First-principles data

Within GGA-PBEsol, the (001) surface of Ti5Ir6Zn [Immm] (12.3 Å film) is found to have a work function of 4.66 eV.
Within PET-MAD-S 1.6 (machine-learned potential), Al2PBi [I-42d] is found to have an elastic constant C44 of 44.22 GPa, a Poisson's ratio (Hill average) of 0.263, a longitudinal speed of sound in a polycrystal of 4.691 km/s, a transverse speed of sound in a polycrystal of 2.660 km/s and an elastic Debye temperature of 298.5 K.
C substituting for N (next to 2 In, 2 Sc and 2 Y) in Y2Sc3In3N8 [P-4m2] (1 in 16) was studied in HSE (remark: doubtful), where its calculated widest gap near the Fermi level equals 0.668 eV.
Te replacing S (Te_S) in a sheet of InBiS (sublattice concentration 1/12) was studied in PET-OMAD-S (machine-learned potential), where its substitution energy equals 0.45 eV.
Pt replacing Pd (Pt_Pd) in MoSi2-type Ti2Pd [No. 139] (sublattice concentration 1/9) was studied in r²SCAN, where its lattice constant a equals 3.105 Å, its lattice constant c equals 9.909 Å, its mean distance from the doped site to its 8 nearest neighbours equals 2.727 Å and its change in volume per atom equals -0.066 %.
Within r2SCAN+D4, a sheet of Al2S2Se [C2/m] (2 layers) is found to have a calculated smallest direct gap of 2.830 eV.
a (100)-oriented orthorhombic Ba3Sr2Ca surface [No. 65] (thickness t = 9.9 Å) was studied in GGA-PBEsol, where its surface energy equals 0.40 J/m².
Within SG4, a (001)-oriented monoclinic PdNi2Sn4 surface [No. 12] (thickness t = 10.1 Å) (remark: doubtful: it includes the strain energy of another functional's geometry) is found to have a surface energy of 1.19 J/m².
a (110)-oriented orthorhombic Y2Ni3 surface [No. 64] (thickness t = 8.8 Å) was studied in r²SCAN, where its density of states within about 0.2 eV of the Fermi level equals 0.787 states/eV per atom.
Sb replacing P (Sb_P) in monoclinic Y4PSe2S [No. 10] (sublattice concentration 1/4) was studied in rVV10 (remark: doubtful: it includes the strain energy of another functional's geometry), where its substitution energy equals 1.93 eV.
Within mTASK, a nanosheet of monoclinic Al3B5N5P3 [No. 8] (2L) is found to have a hole mass (harmonic mean over directions) of 0.280 m_e.
H replacing N (H_N) (site 6 of 6) in trigonal HfZr4NbN6 [No. 156] (sublattice concentration 1/18) was studied in HSE, where its substitution energy equals 1.63 eV.
a (110)-oriented tetragonal NiAu2Zn3 surface [No. 123] (thickness t = 8.5 Å) was studied in GGA-PBEsol, where its surface energy equals 1.21 J/m².
Within HSE, a (001)-oriented tetragonal Ca2BiF surface [No. 129] (thickness t = 8.8 Å) is found to have an electron affinity of 1.90 eV.
Within GGA-PBEsol, a sheet of Na2PdCl6 [R-3] (1 layer) (remark: doubtful: it includes the strain energy of another functional's geometry) is found to have a formation energy of -1.08 eV per atom.
Within r2SCAN+SOC, the (0001) surface of Ti3AsSe3 [P63/m] (8.8 Å film) is found to have a work function of 4.53 eV.
Within r2SCAN+rVV10, rhombohedral Zr2NiIr3 [No. 166] is found to have a density of states within about 0.4 eV of the Fermi level of 0.928 states/eV per atom.
Within GGA-PBEsol, a (010)-oriented orthorhombic V5Mn6Si surface [No. 65] (thickness t = 6.0 Å) (remark: doubtful) is found to have a mean distance to the nearest neighbour of 2.398 Å, a distance between the film's outermost nuclei of 4.171 Å and a shortest distance between two atoms of 2.382 Å.
Cd replacing Sb (Cd_Sb) in triclinic AuSbS2 [No. 2] (sublattice concentration 1/8) was studied in optPBE-vdW (remark: doubtful: it includes the strain energy of another functional's geometry), where its substitution energy equals 0.64 eV.
monoclinic K2CdSnS4 [No. 5] was studied in MACE-MPA-0 (machine-learned potential), where its volume equals 29.9 Å³ per atom.
Within HSE, P substituting for Sb (site 2 of 3) in InGa3AsSb3 [Pm] (1 in 12) is found to have a calculated gap between filled and empty levels of 0.000 eV.
Y2C electride [R-3m] was studied in WC (remark: doubtful: it includes the strain energy of another functional's geometry), where its formation energy equals -0.36 eV per atom.
Within r2SCAN+D3(BJ), a neutral Te-on-In antisite defect (Te_In) (site 3 of 3) in monoclinic InTe (indium(II) telluride) [No. 12] (36-atom supercell, In-rich conditions) (remark: doubtful) is found to have a formation energy of 3.04 eV.
A neutral Te-on-S antisite (next to 2 Cd and 2 Hg) in CdHgSTe [Pm] (24-atom cell, from the pure elements) was studied in r²SCAN, where its formation energy equals 0.35 eV.